Computed values

Si(100)-(2×1) with every dimer capped by one OH and one H, the OH groups aligned on one side of the row, O atom (in O3Ru; bonded to Ru, and to 2 Si of the surface; one of 2 alike) of reacted RuO4 (split into O2Ru (on Si) and 2 × O (on Si)), areal coverage of 0.85 per square nanometer | r²SCAN ΔSCF on r²SCAN+rVV10 geometries (remark: not checked against measurements; other products may be lower) | chemical shift ΔEb of the oxygen 1s binding energy relative to oxygen bonded to ruthenium in RuO4 vapour: -3.33 eV | initial-state term of ΔEB(O 1s) relative to O attached to Ru in RuO4 gas: -1.79 eV | screening contribution to the O 1s binding energy shift with respect to O bound to Ru in gaseous RuO4: -1.54 eV
aluminium nitride, Fe atom occupying an Al lattice site (Fe_Al), lowest formation energy configuration for each q | DD-r²SCAN (remark: not checked against measurements) | lowest eigenvalue of the elastic dipole tensor in charge state 0 (positive for lattice expansion): 3.6 eV | middle principal value of the elastic dipole tensor Pij at q = 0 (positive = expands the crystal): 4.1 eV | largest principal value of the elastic dipole tensor in charge state 0 (positive for lattice expansion): 4.1 eV
metal–ferroelectric–metal stack (P4mm KNbO3 (001) film, RuAl (001) electrodes with Ru termination, short-circuited), tFE = 17 cation layers, NbO2-terminated, RuAl (CsCl type) strained to the FE lattice, sharp interfaces, single domain | LDA on r²SCAN+rVV10 geometries (remark: the same calculation in HSE06 missed its lab check; the electrode is strained by up to 5.8%; sensitive to the k-mesh; carriers spilled into the film in r2SCAN+rVV10, so barriers and fields reflect a pinned band edge, not the interface) | n-type SBH (polarization away from the interface): 0.30 eV | EC − EF at the interface that the polarisation points towards: -0.42 eV | Schottky barrier for holes ΦBp (P away from the contact): 1.21 eV | Φp (P pointing toward the interface): 1.93 eV
β-gallium sesquioxide (space group C2/m, monoclinic), F–vacancy defect pair (F_O–Va_O), lowest formation energy configuration for each q | DD-r²SCAN (remark: not checked against measurements) | Ω_rel for q = +1 with EF at the valence-band maximum: -2.0 Å^3 | ΔV_rel (q = +1, EF = EC): 5.2 Å^3 | change in formation energy per unit tensile biaxial strain in the (001) plane for charge state +1 with the Fermi level at the valence band maximum: 105 meV/% | rate of change of formation energy with axial tensile strain, stress applied along [100] only, charge +1, electron chemical potential at the valence band maximum: -32 meV/%
Ba2HfO4 (Ruddlesden-Popper), coherently strained (001) film, biaxial ε∥ = +2%, P42/ncm symmetry | DFT (LDA) (remark: not checked against measurements; functionals give different space groups) | strain energy relative to the unstrained cell: 71.7 meV per formula unit | average in-plane stress (tensile positive): 4.8 GPa
gas-phase dissociative electron attachment e⁻ + BHEt → BH⁻ + C2H5 | CCSD(T)//ωB97X-D3(BJ) (remark: not checked against measurements) | 0 K thermochemical limit for the reaction: 3.19 eV
zirconium osmium silicide ZrOsSi (space group Pnma, orthorhombic), geometry optimized at the r²SCAN level, axis convention b < a < c | LAK (remark: its Fermi surface is small, so slight doping could change this greatly; it has a gap, or nearly one, in some functional, so may be no metal) | average Fermi velocity: 2.86 ×10⁵ m/s
gas-phase ion-pair formation e⁻ + 4-MeOC6H4NH2 → C6H6NO⁺ (SMILES Nc1ccc([O])cc1) + CH3⁻ + e⁻, parent molecule: 4-methoxyaniline | B2GP-PLYP-D3(BJ)//ωB97X-D3(BJ) (remark: not checked against measurements) | 0 K thermochemical limit for the reaction: 9.43 eV
isolated Al adatom on an unsupported 1T-ZrSe2 monolayer | rev-vdW-DF2 (remark: depends on the cell's size; not checked against measurements) | binding energy of the free neutral atom to the sheet (positive if bound): 2.73 eV
acetylacetone (enol) adsorbed on hydroxylated rutile SnO2(110), with 4.7 terminal OH and 4.7 bridging OH per nm², 0.78 intact molecules per nm² | r²SCAN+rVV10 | Q_Bader(adsorbate), net: 0.03 e | vacuum level shift upon adsorption: -0.37 eV
a-Si3N4 slab terminated by NH2 (4.3 nm⁻²) and NH (4.3 nm⁻²), reaction Ru(chd)(CO)3 → Ru(chd)(CO)2* + CO (Ru(chd)(CO)3 = tricarbonyl(1,3-cyclohexadiene)ruthenium) at a full inhibitor layer of butanal (bound by butanal → C4H8O*; 0.9 per nm²), A = 1.16 nm² per cell | r²SCAN+rVV10 (remark: not checked against measurements; an unconfirmed saddle; its edge-sharing tetrahedra may be unusually reactive; one patch of a glass that a learned potential made; the slab has a lower form) | transition-state level, with the zero of energy at the separated reactants: 0.79 eV | activation energy Ea referenced to the adsorbed state: 1.60 eV | ΔETS = ETS(with inhibitor) − ETS(without inhibitor), best site on each surface: -0.04 eV
O in place of one Ti atom 2.2 Å below the TiN(100) surface, off-site relaxation of O | RPBE on rescaled rev-vdW-DF2 geometries (remark: the same calculation in rev-vdW-DF2 missed its lab check on pure metals; run without spin, though it may be magnetic; reference state: run without spin, though it may be magnetic) | segregation energy E_seg with respect to the same type of site at a depth of 4.2 Å (negative if this site is favoured): -1.32 eV
low-density amorphous structure of InGaZnO4 at 5.24 grams per cubic centimetre, O atom (bonded to 3 Zn; 3.30 Å from the defect) at an O vacancy holding one H (charge -1; as H on metal; the missing O was bonded to 1 Ga and 2 Zn; nearest metals Zn at 1.6 Å, Ga at 1.7 Å, Zn at 2.1 Å, Zn at 2.8 Å and Zn at 3.7 Å) | DFT (r2SCAN) (remark: not checked against measurements; a learned potential made the glass; it may ionize in a larger cell; metals trap two of the electrons, and in HSE06 such forms are almost never as stable as charge +1; without the cell's charged background, about 0.2 eV higher per unit of positive charge; with the core hole its sign may differ) | initial-state O 1s core-level binding energy shift relative to the O average in the defect-free film: -0.69 eV | initial-state ΔBE(O 1s) vs. the same atom without the defect: -0.02 eV
surface reaction CH3C(C)CC(CH)CH3_ads → CH3C(C)CH_ads + CH3CC_ads over Ru(10-11) | harmonic transition-state theory on r²SCAN+rVV10//rev-vdW-DF2 (remark: the same calculation in rev-vdW-DF2 missed its lab check on barriers) | log10 k_fwd (s⁻¹) at 200 °C: 5.4 | log10 k_fwd (s⁻¹) at 300 °C: 6.8 | log10 k_fwd (s⁻¹) at 400 °C: 7.8 | log10 of the backward rate constant in site⁻¹ s⁻¹ at 300 °C and unit coverages: -0.1
(101)-oriented alpha-cristobalite SiO2 with 4.9 Q3 Si-OH surface sites per nm², band of the bend of OH bonded to Hf and Si (mixed with the bend of OH bonded to Si; motion of the slab's own bonds; 2 modes per cell) at the reacting site after the step Hf-O-H* + SiH3(NiPr2) → Hf-O-SiH3* + HNiPr2 (earlier: HfCl4 binds at O-H and loses Cl as HCl, then H2O replaces the grafted group's Cl with OH, releasing HCl (three times)), in-plane cell area of 1.6 nm² | DFT-PBEsol (remark: not checked against measurements; the product may have lower forms; rough, from few k-points) | per-cell infrared absorption intensity summed over x and y in the surface plane: 350 km/mol
IrAl intermetallic (space group Pm-3m, cubic), iron on an aluminum site at an antiphase domain boundary lying on (110), displacement vector 1/2[1-11], after lateral displacement from the ideal structure | RPBE on r²SCAN geometries (remark: not checked against measurements) | E_seg at the site nearest the fault plane, negative for binding: 0.123 eV | ΔE_seg (most favorable site near the fault, negative = segregation favored): 0.040 eV
an extra In atom in amorphous Al2O3, mean over cells' lowest sites | r²SCAN+rVV10 on r²SCAN geometries (remark: not checked against measurements; a learned potential made the glass) | charge-state transition level (3+/1+) referenced to the VBM: 1.75 eV | charge-state transition level (1+/0) referenced to the VBM: 3.63 eV
a single Ge adatom on monolayer MoS2 | transition-state theory on r²SCAN+rVV10 (remark: this method missed its lab check on barriers; functionals disagree on its spin) | Γ_hop per path in the easiest direction at 25 °C: 4e+07 s⁻¹ | Γ_hop per path in the easiest direction at 100 °C: 2.8e+08 s⁻¹ | Γ_hop per path in the easiest direction at 250 °C: 2.6e+09 s⁻¹ | Γ_hop per path in the easiest direction at 400 °C: 8.8e+09 s⁻¹
Al in place of one Co atom 0.9 Å below the Co/Si-terminated CoSi(100) surface, Al relaxes off the site | RPBE on rescaled rev-vdW-DF2 geometries (remark: the same calculation in rev-vdW-DF2 missed its lab check on pure metals; the clean slab may be magnetic) | Al-on-Co substitutional formation energy E_form with chemical potentials from the elemental solids (Co ferromagnetic): 0.77 eV
CsCl-structured RuAl(110) on both sides of 7.9 N atoms per square nanometre, listed in order from bottom to top, close-packed rows aligned in plane | RPBE (remark: the same calculation in r2SCAN missed its lab check; an idealized interface; a lower structure may exist) | separation energy per unit area at the weakest plane: 2.12 J m⁻²
gas-phase dissociation WCp(CO)(NO) → WCp(CO) + NO | ωB97M-V//ωB97X-D3(BJ) (remark: not checked against measurements; far from the other functionals; a ground state's spin is unsure) | dissociation energy at 0 K: 3.59 eV
HfO2 on Si(110) with an interfacial SiO2 layer, O atom (bonded to 2 Si at 1.64 Å with an angle of 129°; 3.0 Å from the defect's centre; 1.5 Å into the amorphous SiO2 from the Si/SiO2 interface at the channel's upper face) at a Si dangling bond (backed by three Si, a centre of the Pb family) (charge 0; spin moment 1 μB; 0.9 Å into the Si from the Si/SiO2 interface at the channel's upper face) in a stack | hybrid DFT (HSE06) (remark: one small model of the interface) | IAO atomic charge of oxygen in the electronic ground state: -0.92 e
amorphous In-Ga-Zn oxide (In:Ga:Zn = 1:2:1), Zn atom (bonded to 4 O and 1 H; to 4 O without the defect; 1.74 Å from the defect) at interstitial H (charge -1; as H on metal; nearest metals Ga at 1.7 Å, Zn at 1.7 Å, Ga at 2.5 Å, Zn at 2.7 Å and Ga at 3.0 Å) | LAK on r²SCAN geometries (remark: such values missed their lab check; a learned potential made the glass; usually not the lowest form at this charge; includes a lasting rearrangement of the glass; the sign means little, as η is near 1) | ⁶⁷Zn NQCC (C_Q): 11.4 MHz
TiO2 in the rutile structure with Al on 1 of the Ti sites and F on 1 of the O sites in 8 formula units, lowest-energy arrangement considered, (101) film with in-plane lattice parameters fixed to those of RuO2, SG P1 | HSE06 on r²SCAN+rVV10 geometries (remark: not checked against measurements; for one orientation of the dopants) | calculated Eg: 3.68 eV
one K interstitial in FSG (SiOF) with 7% F, +1 charge state, average over supercells | DD-PBE0 on r²SCAN geometries (remark: not checked against measurements; the glass is a bond-switching model) | barrier to diffuse 10 Å from its lowest-energy site: 1.00 eV
wurtzite AlN with 25% Er on the cation sublattice, 0 GPa, one Al36Er12N48 quasirandom supercell, lowest of the unconstrained ferroelectric switching paths found, 48 formula units | DFT (r2SCAN) (remark: not checked against measurements) | polarisation switching barrier: 61.8 meV per formula unit
amorphous In-Ga-Zn oxide (In:Ga:Zn = 3:1:1), O atom (bonded to 2 In and 1 Zn at 1.91 to 2.03 Å), defect-free, quenched sample 1 | LAK on r²SCAN geometries (remark: such values missed their lab check; a learned potential made the glass) | C_Q(¹⁷O): 3.79 MHz
the gas-phase ion-pair formation e⁻ + Hf(vinyl)(OMe)3 → Hf(OMe)3⁺ + C2H3⁻ + e⁻ | ωB97M-V//ωB97X-D3(BJ) (remark: not checked against measurements) | 0 K thermochemical limit for the reaction: 9.02 eV
SiH3OC(CH3)(CHC(CH3)(O))_ads → acac_ads + SiH3_ads on IrSi(011) (Si termination, b < a < c), acac: acetylacetonate | harmonic transition-state theory on r²SCAN+rVV10//rev-vdW-DF2 (remark: the same calculation in rev-vdW-DF2 missed its lab check on barriers; a lower, chelated state may have been missed; the path may rise further; it probably has a faster way to split; only an estimate, as no saddle converged; further bonds break past the saddle) | log10 k_fwd (s⁻¹) at 200 °C: 3.6 | log10 k_fwd (s⁻¹) at 300 °C: 5.3 | log10 k_fwd (s⁻¹) at 400 °C: 6.6
BH2Cl/Cu(111) adsorption system | r²SCAN+rVV10//rev-vdW-DF2 (remark: the same calculation in rev-vdW-DF2 missed its lab check on binding energies) | harmonic Gibbs free energy of adsorption at 10 Pa and 200 °C: -0.17 eV | harmonic Gibbs free energy of adsorption at 10 Pa and 300 °C: 0.08 eV | harmonic Gibbs free energy of adsorption at 10 Pa and 400 °C: 0.32 eV
HO2⁻-mediated Si–H bond oxidation of the SiGe model cluster Si(GeH3)(SiH3)(OH)–H in aqueous solution, 3 additional explicit water molecules, 1 M etchant, stepwise oxidation | ωB97M-V/C-PCM//B3LYP-D4 (remark: this method missed its lab check) | G_rel of the reactant complex (RC) at 25 °C, with the infinitely separated reactants set to zero: -18.1 kJ/mol | Gibbs free energy of the first transition state (Si-O bond formation) relative to the separated reactants at 25 °C: 9.7 kJ/mol | G_rel of the intermediate (adduct, 25 °C, separated reactants as reference): -16.3 kJ/mol | ΔG(TS2) vs. separated reactants (O–H formation, Si–H and O–O scission, H transfer, 25 °C): 42.2 kJ/mol | ΔG of the product complex vs. separated reactants (25 °C): -451.1 kJ/mol
complex between the products Pt(CH2CHCH2)(HCOO) and CH3CHCH2 of the gas-phase Pt(CH2CHCH2)2 + HCOOH protolysis, 2S+1 = 1 | r²SCAN-D4//ωB97X-D3(BJ) (remark: not checked against measurements) | enthalpy at 298 K with respect to the infinitely separated reactants: -71.0 kJ/mol